{"formula": "the reaction CH3CH2I* → CH3CHI* + H* on Ru(0001) precovered with 1.3 dmpd per nm²", "case": "1.59 nm² cell, dmpd: 2,4-dimethylpentadienyl", "xc": "optB88-vdW//rev-vdW-DF2", "remark": "the same calculation in rev-vdW-DF2 missed its lab check on clean surfaces' barriers; any barrier to entering the layer is left out; only an estimate, as no saddle converged; further bonds break past the saddle", "ETS relative to the gas-phase reactant [eV]": -0.30}
{"formula": "bond-breaking step CH3CH2I* → CH3CHI* + hydrogen adatom on molybdenum (110) with a preadsorbed PF3 density of 3.6 nm⁻²", "case": "1.12 nm² cell", "xc": "optB88-vdW//rev-vdW-DF2", "remark": "the same calculation in rev-vdW-DF2 missed its lab check on clean surfaces' barriers; the path may rise further; any barrier to entering the layer is left out; only an estimate, as no saddle converged; further bonds break past the saddle; the top lies below the separated reactants or products", "ETS relative to the gas-phase reactant [eV]": -1.10}